MACE-MPA-0 (machine-learned potential) gives a neutral Ti vacancy (site 1 of 2) in TiWTaC3 in Pm (24-atom cell, from the pure elements) an E_f of 5.34 eV.
PBEsol+D3(BJ) predicts that a neutral P vacancy (next to 2 B) in B3AlP4 in P-4m2 (32-atom cell, from the pure elements) (remark: doubtful: it includes the strain energy of another functional's geometry) has an E_f of 3.08 eV.
optB86b-vdW gives a neutral Ge monovacancy in cubic Si₄Ge₃C in P-43m, cubic (32-atom cell, from the pure elements) (remark: doubtful: it includes the strain energy of another functional's geometry) an E_f of 1.95 eV.
r2SCAN meta-GGA gives a neutral Ga monovacancy (site 2 of 3) in trigonal Ga₃Al₃PSb₅ in P3m1, trigonal (36-atom cell, from the pure elements) (remark: doubtful: it includes the strain energy of another functional's geometry) an E_f of 2.26 eV.
PET-OMat-S (machine-learned potential) gives a neutral N interstitial in shandite Co₃In₂S₂ (28-atom cell, from the pure elements) an E_f of 1.43 eV.
DFT-LDA gives a neutral Y monovacancy in tetragonal YC₂ in I4/mmm, tetragonal (24-atom cell, C-rich) (remark: doubtful: it includes the strain energy of another functional's geometry) an E_f of 5.24 eV.
PBE+D3(BJ) gives a neutral Te monovacancy in trigonal HfTe₂ in P-3m1, trigonal (27-atom cell, Hf-rich) an E_f of 1.84 eV.
PBE+D3(BJ) gives a neutral Li interstitial in trigonal Si₂CGe in P3m1, trigonal (32-atom cell, from the pure elements) (remark: doubtful: it includes the strain energy of another functional's geometry) an E_f of 0.82 eV.